Pt5Cu in P4/mmm, no. 123
functional: SevenNet-l3i5 (machine-learned potential)
energy relative to the Cmmm structure: -15.74 meV/atom

uranous-uranic oxide in Cmmm, no. 65, started as C222
functional: HSE12s
remark: doubtful: it includes the strain energy of another functional's geometry
energy relative to the Cmmm structure: 0.02 meV/atom